Calculated properties

NaBa4SiS4 [I-4], neutral S-site vacancy (VS), S-rich growth conditions by r2SCAN => E_form 4.69 eV
Ni2TiRe2TeO14 [P-31c] by r²SCAN+U+rVV10 => E_form -1.77 eV atom⁻¹
Mg5Ti2Nb2C3O6 [P-3m1] by r2SCAN => shear modulus μ 146 GPa, Young's modulus E 353 GPa
Y8Rh3Pd21 [Fm-3m] by r2SCAN => largest site-resolved magnetic moment 0.71 μB, saturation magnetization 0.00 T, Fermi-level spin polarization magnitude 0.00 %, energetic preference for ferromagnetism over the lowest-lying alternative ordering -5 meV per magnetic atom
Al4O3(AsO4)2 [P-1] by r2SCAN => volume 9.9 Å³/atom
Ni3Al2Si3 [R-3m] by r2SCAN => theoretical density 5.06 g/cm3, signed distance to the hull of all other phases (positive above) 11 meV atom⁻¹, E_coh 4.91 eV atom⁻¹, density of states at the Fermi energy 0.18 per eV per atom
ScTiGa4 [I-4m2] by r2SCAN => theoretical density 6.24 g/cm3, signed distance to the hull of all other phases (positive above) 34 meV atom⁻¹, E_coh 3.86 eV atom⁻¹, density of states at the Fermi energy 0.38 per eV per atom
Y2CuSi [R3m] by r²SCAN+rVV10 => magnetic moment 0.02 μB per atom
KGdN2H2(0001) slab [R-3m] by r2SCAN => γ_surf 0.24 J m⁻²
PbLa2S4 [Fd-3m] by r2SCAN => theoretical density 4.58 g/cm3, signed distance to the hull of all other phases (positive above) 90 meV atom⁻¹, E_coh 5.10 eV atom⁻¹
niobium diantimonide [C2/m] by r2SCAN => E_form -0.32 eV atom⁻¹
Sr2Pt8As(160) slab [Amm2] by r2SCAN => γ_surf 1.36 J m⁻²
Pd2Mo5N3 [P3m1], nonmagnetic calculation by r2SCAN => E_form -0.34 eV atom⁻¹
Nb5B6 [Cmmm] by r2SCAN => theoretical density 7.39 g/cm3, signed distance to the hull of all other phases (positive above) -1 meV atom⁻¹, E_coh 7.12 eV atom⁻¹, density of states at the Fermi energy 0.27 per eV per atom
Na2PdPtCuAg(001) slab [Cm] by r2SCAN (remark: on the second side of (001), O next to Ag and Na, H to Pt) => ΔE‡_diss(H2O*, r²SCAN) 0.50 eV, r²SCAN co-adsorption energy of adjacent H2O fragments -0.98 eV, r2SCAN saddle-point energy for H2O dissociation -0.19 eV
Mn4CoSb4 [C2/m] by r2SCAN => magnetic moment 1.76 μB per atom
potassium lead chloride [P21/c] by r2SCAN => theoretical density 4.71 g/cm3, signed distance to the hull of all other phases (positive above) -15 meV atom⁻¹, E_coh 3.25 eV atom⁻¹; vs measured: density 4.63 g/cm³ (monoclinic)
ScTi4N5 [Immm], neutral N-site vacancy (VN), N-rich growth conditions by r2SCAN => E_form 3.05 eV
Sc6Ti3C7 [P-31m] by r2SCAN (remark: the magnetic order is undecided) => magnetic moment 0.13 μB per atom
B20 cobalt monosilicide(201) slab, nonmagnetic calculation by r²SCAN+rVV10 => work function φ 4.95 eV; vs measured: CoSi (P213): work function 4.87 eV (polycrystal)
TlIn3O3(OH)5F [Pmn21] by HSE06+D3 => E_form -1.38 eV atom⁻¹
DyRuB2 [Pnma] by r2SCAN (remark: 4f moments left out) => magnetic moment 0.00 μB per atom
Ba2VI6 [P21/c] by r²SCAN+U+rVV10 => bulk modulus B0 21 GPa
ScTaC2(10-14) slab [R-3m] by the study of adsorption in HSE06 (starting from r²SCAN's structures) => Ead of H using HSE06 -0.84 eV